First-principles data

When In2SnTe4U in P2/m is calculated with r²SCAN+rVV10, the per-atom electron population of the occupied Sn(5s) states is 1.9, the centre of gravity of the occupied Sn 5s states with respect to the Fermi energy is -6.05 eV, the per-atom electron population of the occupied Sn(5p) states is 1.9, the per-atom electron population of the occupied Te(5s) states is 1.7, the centre of gravity of the occupied Te 5s states with respect to the Fermi energy is -11.22 eV and the per-atom electron population of the occupied Te(5p) states is 4.3.

We ran r²SCAN+U on EuCoTeO6 in P-31c and found that its magnetic moment per atom is 0.0 μ_B/atom.

We ran r²SCAN+U on orthorhombic FFeNa2O4P and found that its electric field gradient Vzz at Fe is 18.0 ×10²¹ V/m², its EFG asymmetry (Fe) is 0.20, its electric field gradient Vzz at P is -1.99 ×10²¹ V/m² and its EFG asymmetry (P) is 0.69.

We ran DFT-r2SCAN on LaNiSn2 in Cmcm and found that its per-atom electron population of the occupied La(5d) states is 2.2, its centre of gravity of the occupied La 5d states with respect to the Fermi energy is -2.29 eV, its per-atom electron population of the occupied La(4f) states is 0.2, its centre of gravity of the occupied La 4f states with respect to the Fermi energy is -1.52 eV, its per-atom electron population of the occupied Ni(3d) states is 8.9 and its centre of gravity of the occupied Ni 3d states with respect to the Fermi energy is -1.91 eV.